compound & case & method & remark & log10 of the backward rate constant in s⁻¹ (300 °C, per site at unit coverages) \\
\hline
the reaction SiH4* → SiH3* + H* on Mo(110) precovered with 2.9 (CH3)3CN per nm² & 1.75 nm² cell & harmonic transition-state theory on optB88-vdW//rev-vdW-DF2 & the same calculation in rev-vdW-DF2 missed its lab check on clean surfaces' barriers; an adsorbed state may be short-lived & 7.3 \\
SiBrN(CH$_3$)$_2$* → N(CH$_3$)$_2$* + SiBr* on Si-terminated C54-TiSi$_2$(111) & - & harmonic transition-state theory on optB88-vdW//rev-vdW-DF2 & the same calculation in rev-vdW-DF2 missed its lab check on barriers; a lower minimum than the products' lies just after the saddle & 9.5 \\
CH$_3$CH$_2$C(a) → CH$_3$CHC(a) + H(a) on the Si-terminated (112) face of the tetragonal polymorph of MoSi$_2$ & - & harmonic transition-state theory on rev-vdW-DF2 & this method missed its lab check on barriers; the surface itself rearranges & 4.7 \\
surface reaction Ru(PF$_2$)$_2$(PF$_3$)_ads → Ru(PF$_2$)(PF$_3$)_ads + PF$_2$_ads over Ru(0001) & - & harmonic transition-state theory on r2SCAN+rVV10//rev-vdW-DF2 & the same calculation in rev-vdW-DF2 missed its lab check on barriers & 6.2 \\
reaction Al(hfac)Cl* → AlCl* + hfac* on Al-terminated θ-CuAl2(001) & hfac: hexafluoroacetylacetonate & harmonic transition-state theory on RPBE//rev-vdW-DF2 & the surface itself rearranges; DFT didn't follow the whole path & 8.5 \\
hfac* + H$_2$O$_2$* → Hhfac* + OOH* on Rh(111) & Hhfac: hexafluoroacetylacetone (enol), hfac: hexafluoroacetylacetonate & harmonic transition-state theory on RPBE//rev-vdW-DF2 & a bond is so stretched that an adsorbate may be little more than its pieces & 7.5 \\